Simulation summary

At the DFT-PBEsol level, Cs2AgInCl2F4 (I4/mmm, No. 139) (remark: doubtful: the cell and its end members may not have kept one structure) shows an alloy formation enthalpy from the Fm-3m parent compounds Cs2AgInCl6 and Cs2AgInF6 of 36.01 meV/atom.